Calculated properties

4H-AlN
functional: r2SCAN, for one domain at 0 K
size of the longitudinal piezoelectric coefficient d along c: 2.8 pC/N

YBe3O3F3 [R3]
functional: DFT-r2SCAN
volume: 10.1 Å³/atom

A15 W3Si
functional: DFT-r2SCAN
magnetic moment: 0.00 μB/atom

TiRuIr6 [Fm-3m, #225]
functional: DFT-r2SCAN
density: 19.11 g/cm³
energy above competing phases: -3 meV/atom
cohesive energy: 7.13 eV/atom
states at Fermi level: 0.67 per eV per atom